Computed values

Formula, Space group, System, Functional, Remark, Ballistic-limit G/W (chemical potential shift Δμ = -0.2 eV) [G₀/nm], Ballistic-limit G/W (chemical potential shift Δμ = -0.1 eV) [G₀/nm], Ballistic-limit G/W (chemical potential shift Δμ = +0.1 eV) [G₀/nm], Ballistic-limit G/W (chemical potential shift Δμ = +0.2 eV) [G₀/nm]
tantalum phosphide, "I41md, tetragonal", "free-standing (001) slab, 1.14 nm thick,, asymmetric slab of 8 atomic layers, ordered H adlayer (9 atoms/nm²) on the Ta-terminated top surface, 300 K, transport along the lower-conductivity in-plane <100> direction", PBEsol on rescaled r2SCAN geometries, not checked against measurements, 5.21, 5.02, 4.01, 2.70